| crystal | space group | functional | volume [Å^3/atom] |
|---|---|---|---|
| MgNi3C | Pm-3m | LDA | 10 |